stepped 4H-SiC(000-1) surface with bilayer steps, H-terminated except at the reaction site, reaction SiCl4(g) → SiCl3* + Cl* (dissociative adsorption; SiCl3 goes to the C atom and Cl to the Si atom) at an atom of a step's edge and a top atom bonded to it (bare Si and bare C), 2.62 nm² slab cell; r2SCAN+rVV10; length of the new Si-C bond in the product: 1.85 Å; length of the new Cl-Si bond in the product: 2.11 Å